Computed values

Within DFT-PBEsol, Zr3Rh (space group Pm-3n) is found to have a density of states N(E) averaged over approximately EF ± 0.2 eV of 1.251 states/eV per atom, a C11 of 180.9 GPa, a C12 of 110.2 GPa and a C44 of -14.22 GPa.